Simulation summary

Formula, Space group, Method, Remark, ΔE_mix vs. Imma TiSnS₄ and Imma HfSnS₄ [meV/atom]
monoclinic HfTiSn₂S₈ (hafnium titanium tin sulfide), C2/m, optB86b-vdW, doubtful: it includes the strain energy of another functional's geometry, 2.716